- [Ag(NH$_{3}$)$_{4}$]+ (solvent: water), tetrahedral, spin multiplicity 1: ωB97M-V/SMD//B3LYP-D4 with no outer waters intrinsic atomic orbital charge on Ag 0.67 e, mean intrinsic atomic orbital charge per ammonia ligand 0.08 e, intrinsic atomic orbital charge on the most positive H 0.320 e
- aqueous [Ag(CN)2]⁻, linear, singlet, ligand bound by 2 C; ligand, in any protonation state: cyanide: ωB97M-V/SMD//B3LYP-D4 with no outer waters intrinsic atomic orbital charge on Ag 0.54 e, mean intrinsic atomic orbital charge per CN ligand -0.77 e
- aqueous [Ag(NH2OH)(H2O)3]⁺, roughly seesaw, singlet, ligand bound by 1 amine N, protonated at O on N; ligand, in any protonation state: hydroxylamine: ωB97M-V/SMD//B3LYP-D4 with no outer waters intrinsic atomic orbital charge on Ag 0.73 e, intrinsic atomic orbital charge on the NH2OH ligand 0.06 e, mean intrinsic atomic orbital charge per water ligand 0.07 e, intrinsic atomic orbital charge on the most positive H 0.430 e
- [Ag(C$_{2}$H$_{3}$N$_{3}$)(H$_{2}$O)$_{2}$]+ (solvent: water), distorted T-shaped, singlet, ligand bound by 1 ring N, protonated at ring N; ligand, in any protonation state: 1,2,4-triazole: ωB97M-V/SMD//B3LYP-D4 with no outer waters intrinsic atomic orbital charge on Ag 0.73 e, intrinsic atomic orbital charge on the 1,2,4-triazole ligand 0.15 e, mean intrinsic atomic orbital charge per water ligand 0.06 e, intrinsic atomic orbital charge on the most positive H 0.434 e